compound, case, theory, remark, result
amorphous SiO2 with 1.4 × 10¹⁴ free OH groups/cm², "etch step (*O)SiF3 + HF(g) + H2O(g) → *OH + H2O(g) + SiF4(g) (HF breaking the last Si-O back bond, with H2O as the proton's relay; once the site has reacted with 2 HF), scission of the 1.59 Å bond at the Si with starting bonds Si-F 1.56, 1.57, 1.58 Å and Si-O 1.59 Å, in-plane cell area 1.45 nm²", r2SCAN+rVV10, "this method missed its lab check on barriers; a higher saddle may lie on the way; one patch of a glass that a learned potential made; one site of one small amorphous model; the barrier may be largely the molecule's release from another site; the saddle covers only a later part of the step; the surface is metastable, as it has a lower form", "reaction barrier measured from the adsorbed initial state 1.36 eV; overall reaction barrier, taken as the greatest climb from any state to a later one on the energy profile including desorption 2.11 eV"
Si(111) with one F bonded to every outermost Si atom, "etch step ClF(g) → Cl (on the site's own Si) + F (on the site's own Si), with the surface's Si-Si (the named bond) and Si-F parted, and Si-F formed (the first reaction of ClF near the Si-Si back bond of (*Si)3SiF), 1.15 nm² supercell", HSE06-D3(BJ)//r2SCAN+rVV10, r2SCAN+rVV10 missed its lab check on barriers; another bond may react more easily, reaction barrier with respect to the adsorbed reactant 0.86 eV; transition-state energy vs. reactants at infinite separation 0.77 eV; reverse barrier 4.47 eV; largest cumulative energy rise between any state and a later one on the reaction pathway 0.86 eV
hydrogen-terminated germanium (111) with one Ge-H bond per top-layer atom, "etch step (*Ge)SiF3 + H2O(g) → *GeH + SiF3(OH)(g) (H2O breaking the last Si-Ge back bond), cell area 1.25 nm²", RPBE//r2SCAN+rVV10, r2SCAN+rVV10 missed its lab check on barriers, "reaction barrier measured from the adsorbed initial state 1.34 eV; relative TS energy (separated reactants = 0) 1.49 eV; reverse activation energy relative to the adsorbed products 2.18 eV; overall reaction barrier, taken as the greatest climb from any state to a later one on the energy profile including desorption 1.49 eV"